Calculated properties

GaN in the P63mc structure containing 9.2×10²⁰ tin impurities per cubic centimeter on 2.08% of the gallium lattice positions, periodic charge-neutral doping, pristine r2SCAN lattice constants, SOC not included by HSE06 on r²SCAN geometries (remark: not checked against measurements) → folding-corrected band slope dE/dk at the Fermi surface relative to the undoped band's 0.97, band-unfolding weight on the Fermi surface 81 %, Sn-projected weight of the band at EF 7.3 %, projected weight of the undoped band on the atom to be replaced, at the Fermi surface 0.7 %
SnO2 (P42/mnm) heavily doped with F to 1.7×10²¹ cm⁻³ (3.12% substitution of O), periodic charge-neutral doping, pristine r2SCAN lattice constants, SOC not included by r2SCAN (remark: not checked against measurements) → folding-corrected band slope dE/dk at the Fermi surface relative to the undoped band's 0.99, band-unfolding weight on the Fermi surface 98 %, F-projected weight of the band at EF 1.1 %, projected weight of the undoped band on the atom to be replaced, at the Fermi surface 1.5 %
monoclinic β-Ga2O3 (C2/m) with 1.67% of the Ga atoms replaced by Al (6.3×10²⁰ cm⁻³), uncharged dopants in a regular array, each next to 6 oxygen atoms, r2SCAN lattice as before doping, mirror-only site symmetry, SOC ignored by TASK on r²SCAN geometries (remark: not checked against measurements; another form is close in energy, and other methods may prefer it) → CB group velocity divided by that of the pristine host, corrected for supercell folding and taken at the level one electron per impurity atom would reach 0.99, unfolded conduction band (CB) weight at the Fermi level for an electron density equal to the dopant density 100 %, contribution of aluminum orbitals to the conduction band at the hypothetical Fermi surface for one electron per dopant 0.2 %, wavefunction weight of the undoped conduction band on the replaced atom, at the nominal Fermi level for one electron per impurity atom 0.9 %
Si3Ge (P-4m2) with Sn on 3.12% of the Ge sites (3.8×10²⁰ cm⁻³), ordered alloy, periodic array of neutral dopants, at the undoped r2SCAN lattice, no spin-orbit coupling by LAK on r²SCAN geometries (remark: not checked against measurements) → CB group velocity divided by that of the pristine host, corrected for supercell folding and taken at the level one electron per impurity atom would reach 1, unfolded conduction band (CB) weight at the Fermi level for an electron density equal to the dopant density 100 %, contribution of tin orbitals to the conduction band at the hypothetical Fermi surface for one electron per dopant 1.3 %, wavefunction weight of the undoped conduction band on the replaced atom, at the nominal Fermi level for one electron per impurity atom 1.3 %
β-Ga2O3 (C2/m) with W on 4.17% of the Ga sites (1.6×10²¹ cm⁻³), periodic array of neutral dopants, site beside 6 O, at the undoped r2SCAN lattice, site symmetry m, no spin-orbit coupling by TASK on r²SCAN geometries (remark: not checked against measurements) → CB group velocity divided by that of the pristine host, corrected for supercell folding and taken at the level one electron per impurity atom would reach 0.99, unfolded conduction band (CB) weight at the Fermi level for an electron density equal to the dopant density 97 %, contribution of tungsten orbitals to the conduction band at the hypothetical Fermi surface for one electron per dopant 0.7 %, wavefunction weight of the undoped conduction band on the replaced atom, at the nominal Fermi level for one electron per impurity atom 2.1 %
crystalline InGaZnO4 (R3m) at a substitutional Sb doping level of 3.1×10²¹/cm³ (Zn-site fraction 25%), non-SOC calculation, crystal with distinct Ga and Zn layers, ordered array of charge-neutral dopants, local symmetry Cs, undoped lattice constants from r2SCAN by HSE06 on r²SCAN geometries (remark: not checked against measurements; the mass is rough, as the band is strongly mixed) → folding-corrected band slope dE/dk at the Fermi surface relative to the undoped band's 0.87
β-Ga2O3 (C2/m) with Sb on 2.5% of the Ga sites (9.5×10²⁰ cm⁻³), periodic array of neutral dopants, site beside 6 O, at the undoped r2SCAN lattice, site symmetry m, no spin-orbit coupling by r2SCAN (remark: not checked against measurements) → CB group velocity divided by that of the pristine host, corrected for supercell folding and taken at the level one electron per impurity atom would reach 0.93, unfolded conduction band (CB) weight at the Fermi level for an electron density equal to the dopant density 84 %, contribution of antimony orbitals to the conduction band at the hypothetical Fermi surface for one electron per dopant 2.9 %, wavefunction weight of the undoped conduction band on the replaced atom, at the nominal Fermi level for one electron per impurity atom 1.3 %
InGaZnO4 (R3m) with Lu on 11.1% of the In sites (1.4×10²¹ cm⁻³), crystal with Ga and Zn in separate layers, periodic array of neutral dopants, at the undoped r2SCAN lattice, no spin-orbit coupling by HSE06 on r²SCAN geometries (remark: not checked against measurements) → CB group velocity divided by that of the pristine host, corrected for supercell folding and taken at the level one electron per impurity atom would reach 0.99, unfolded conduction band (CB) weight at the Fermi level for an electron density equal to the dopant density 98 %, contribution of lutetium orbitals to the conduction band at the hypothetical Fermi surface for one electron per dopant 0.9 %, wavefunction weight of the undoped conduction band on the replaced atom, at the nominal Fermi level for one electron per impurity atom 2.9 %
SiGe:Bi (F-43m, [Bi] = 1.5×10²¹ cm⁻³, 6.25% of the Ge sublattice), periodically doped ordered alloy, neutral impurities, r2SCAN cell parameters from before doping, excluding SOC by HSE06 on r²SCAN geometries (remark: not checked against measurements) → folding-corrected band slope dE/dk at the Fermi surface relative to the undoped band's 1.03, band-unfolding weight on the Fermi surface 82 %, Bi-projected weight of the band at EF 9.6 %, projected weight of the undoped band on the atom to be replaced, at the Fermi surface 3.3 %
InP (space group F-43m) doped with 7.3×10²⁰ cm⁻³ Ge occupying 3.7% of the P sublattice, periodic dopant array, charge state q = 0, cell fixed to the undoped r2SCAN+rVV10 lattice, no SOC by r2SCAN (remark: not checked against measurements; the mass is rough, as the band is strongly mixed) → folding-corrected band slope dE/dk at the Fermi surface relative to the undoped band's 0.98
InAs (space group F-43m) doped with 5.6×10²⁰ cm⁻³ C occupying 3.12% of the As sublattice, periodic dopant array, charge state q = 0, cell fixed to the undoped r2SCAN+rVV10 lattice, no SOC by HSE06 on r²SCAN geometries (remark: not checked against measurements) → folding-corrected band slope dE/dk at the Fermi surface relative to the undoped band's 0.98, band-unfolding weight on the Fermi surface 97 %, C-projected weight of the band at EF 1.6 %, projected weight of the undoped band on the atom to be replaced, at the Fermi surface 2.3 %
InP (space group F-43m) doped with 3.1×10²⁰ cm⁻³ Ge occupying 1.56% of the P sublattice, periodic dopant array, charge state q = 0, cell fixed to the undoped r2SCAN+rVV10 lattice, no SOC by r2SCAN (remark: not checked against measurements; its carriers are neither clearly free nor bound) → band velocity relative to the undoped band's (corrected for the array's band folding, valence band, at the level that one hole per dopant would reach) 0.86, Bloch character retained by the unfolded valence band at the energy to which one hole per dopant would empty it 66 %, share of the band on Ge (valence band, at the level that one hole per dopant would reach) 11 %, share of the band on the replaced atom before doping (valence band, at the level that one hole per dopant would reach) 1.2 %
silicon (space group Fd-3m) substitutionally doped with antimony to 3.9×10²⁰ atoms/cm³ (0.781 atomic percent), periodic charge-neutral doping, pristine r2SCAN lattice constants, SOC not included by TASK on r²SCAN geometries (remark: not checked against measurements) → folding-corrected band slope dE/dk at the Fermi surface relative to the undoped band's 1, band-unfolding weight on the Fermi surface 96 %, Sb-projected weight of the band at EF 3.4 %, projected weight of the undoped band on the atom to be replaced, at the Fermi surface 0.8 %
β-Ga2O3 (C2/m) with Sn on 4.17% of the Ga sites (1.6×10²¹ cm⁻³), periodic array of neutral dopants, site beside 6 O, at the undoped r2SCAN lattice, site symmetry m, no spin-orbit coupling by HSE06 on r²SCAN geometries (remark: not checked against measurements) → folding-corrected band slope dE/dk at the Fermi surface relative to the undoped band's 1.03, band-unfolding weight on the Fermi surface 94 %, Sn-projected weight of the band at EF 7.7 %, projected weight of the undoped band on the atom to be replaced, at the Fermi surface 2.1 %
InGaZnO4 (R3m) with Ti on 6.25% of the Ga sites (7.7×10²⁰ cm⁻³), crystal with Ga and Zn in separate layers, periodic array of neutral dopants, at the undoped r2SCAN lattice, no spin-orbit coupling by LAK on r²SCAN geometries (remark: not checked against measurements) → folding-corrected band slope dE/dk at the Fermi surface relative to the undoped band's 0.96, band-unfolding weight on the Fermi surface 97 %, Ti-projected weight of the band at EF 1.5 %, projected weight of the undoped band on the atom to be replaced, at the Fermi surface 1.0 %
monoclinic β-Ga2O3 (C2/m) with 2.5% of the Ga atoms replaced by Zr (9.5×10²⁰ cm⁻³), periodically repeated neutral dopants, site with 6 O neighbors, r2SCAN lattice constants of the pristine host, no SOC by LAK on r²SCAN geometries (remark: not checked against measurements) → folding-corrected band slope dE/dk at the Fermi surface relative to the undoped band's 0.97, band-unfolding weight on the Fermi surface 96 %, Zr-projected weight of the band at EF 1.8 %, projected weight of the undoped band on the atom to be replaced, at the Fermi surface 1.3 %